Calculated properties

HISS gives Ca4AgCuN2(110) (Amm2, no. 38) (5.7-Å-thick slab) (remark: doubtful) a work function of 2.88 eV.

r²SCAN predicts that the (10-11) surface of Ni4Zn (R-3m) (8.6 Å film) has a work function of 4.46 eV.

PBEsol predicts that a tellurium atom occupying a bromine lattice site (Te_Br) in a sheet of CuC2NH2Br (doped with 25% tellurium) (remark: doubtful) has a work function of 4.22 eV.

r2SCAN+SOC predicts that Ti2NbB4(100) (Immm, no. 71) (7.6-Å-thick slab) has a work function of 3.96 eV.

PBEsol gives CoAg2Cu3(10-10) (P-3m1, no. 164) (9.2-Å-thick slab) a work function of 4.53 eV.

BEEF-vdW gives TiV2(110) (I4/mmm, no. 139) (10.7-Å-thick slab) a work function of 4.71 eV.

WC predicts that BaIrIn2(001) (Cmcm, no. 63) (12.1-Å-thick slab) has a work function of 3.57 eV.

HSE06 predicts that 6R-CaSi2(11-20) (R-3m, no. 166) (7.7-Å-thick slab) has a work function of 3.53 eV.

r²SCAN predicts that a (11-20)-oriented film of AuBi2As (~10 Å thick, indexed on the ordered crystal's axes, outermost Au replaced by Ag) has a work function of 4.24 eV.

r2SCAN+D3(BJ) gives a two-dimensional crystal of Sc3CF3 (R-3, no. 148) (2-layer-thick film) a work function of 3.24 eV.

PBEsol gives Ni2CuAl(100) (I4/mmm, no. 139) (5.6-Å-thick slab) a work function of 4.74 eV.

r²SCAN gives a (100)-oriented film of SrAuP (~8 Å thick, indexed on the ordered crystal's axes, outermost Au replaced by Cu) a work function of 3.05 eV.